r2SCAN run on CaYRh6B4 (Pmmm, no. 47) finished: formation energy per atom = -0.72 eV per atom
r2SCAN+rVV10 run on BaEuMgAs2 (Cmc2_1, no. 36) finished: formation energy per atom = -1.31 eV per atom
r2SCAN run on Pd12PtCu6 (R-3) finished: formation energy per atom = -0.07 eV per atom
r2SCAN+rVV10 run on BaI4 (P-1, no. 2) finished: formation energy per atom = -1.23 eV per atom